Q: What does r2SCAN give for a Zn atom (bonded to 4 O; 3.49 Å from the defect) at an O vacancy holding one H (charge +1; as H on metal; the missing O was bonded to 1 In, 1 Ga and 1 Zn; nearest metals In at 2.1 Å, Zn at 2.4 Å, Ga at 3.3 Å, In at 3.5 Å and Zn at 3.7 Å) in amorphous InGaZnO4 with a low mass density of 5.24 g cm⁻³ (remark: such values missed their lab check; a learned potential made the glass; includes a lasting rearrangement of the glass)?
A: The ⁶⁷Zn C_Q is 23.8 MHz and the quadrupolar asymmetry is 0.87.